Within r²SCAN+D4, a neutral Te vacancy in BiGeTe3 (P-31m) (Te-rich) is found to have a defect formation energy of 1.21 eV.
Within r²SCAN, the neutral V_Ga defect in monoclinic NaGaP (#12) (gallium-rich environment) is found to have a defect formation energy of 2.19 eV.
Within r²SCAN, the neutral V_In defect in rhombohedral YInSe2 (#166) (indium-rich environment) is found to have a defect formation energy of -0.06 eV.
Within r²SCAN+rVV10, a neutral Sn vacancy in PtSnS (P213) (Sn-rich) is found to have a defect formation energy of 4.65 eV.
Within r²SCAN+rVV10, the neutral V_Se defect in monoclinic Tl2Pb2Se3 (#12) (selenium-rich environment) is found to have a defect formation energy of 2.09 eV.
The neutral V_S defect in hexagonal KNbS2 (#194) (sulfur-rich environment) was studied in r²SCAN, where its defect formation energy equals 4.37 eV.
Within r²SCAN, a neutral N vacancy in HfZrN2 (R-3m) (N-rich) is found to have a defect formation energy of 3.48 eV.
Within r²SCAN+rVV10, a neutral Ag vacancy in Ag2GeTeS2 (Imm2) (Ag-rich) is found to have a defect formation energy of 0.49 eV.
Within r²SCAN, a neutral N vacancy in Zr4CuN2 (Cmcm) (N-rich) is found to have a defect formation energy of 4.33 eV.
Within r²SCAN, the neutral V_Fe defect in rhombohedral Ta3MnFe8 (#160) (iron-rich environment) is found to have a defect formation energy of 2.49 eV.
Within r²SCAN+U, a neutral Mn vacancy in Na2CeMnO4 (I-4m2) (Mn-rich) is found to have a defect formation energy of 1.90 eV.
Within r²SCAN+U, the neutral V_Cr defect in triclinic LiCrMo2O8 (#2) (chromium-rich environment) is found to have a defect formation energy of 8.88 eV.